Simulation summary

| Crystal | Case | Functional | Remark | N_unpaired (q = 0) | N_unpaired (q = -1) |
|---|---|---|---|---|---|
| paracelsian-type SrGa₂Si₂O₈ | Al dopant on a Si site, 4e (0.06, 0.08, 0.74) | r2SCAN with HSE06 band edges | further charges may be stable | 1 | 0.00 |